Calculated properties

Compound; Symmetry; Theory; Formation energy per atom [eV per atom]
tetragonal YBiO₄; I4₁/amd; GGA-PBEsol; -1.89
tetragonal Ti₂WNi; P4/mmm; RPA@r2SCAN; -0.15